[r²SCAN with independent particles and HSE06's gap, where absorption reaches 1 per μm] Ba2CaO15Sr2Ti5 [Pm] (remark: by direct transitions alone, 0.58 eV above the indirect gap): photon energy at α = 1 × 10⁴ cm⁻¹ = 4.07 eV
[r²SCAN+U with independent particles and r²SCAN+U's gap, where absorption reaches 1 per μm] Ca2O6TiW [P2_1/c] (remark: by direct transitions alone, 0.52 eV above the indirect gap): photon energy at α = 1 × 10⁴ cm⁻¹ = 1.43 eV
[r²SCAN with independent particles and HSE06's gap, where absorption reaches 1 per μm] Ag2CdSiTe4 [I-4]: photon energy at α = 1 × 10⁴ cm⁻¹ = 1.71 eV
[r²SCAN with independent particles and HSE06's gap, where absorption reaches 1 per μm] hashemite (barium chromate), gap: HSE06, wavelength: 589, thickness: 500: photon energy at α = 1 × 10⁴ cm⁻¹ = 4.42 eV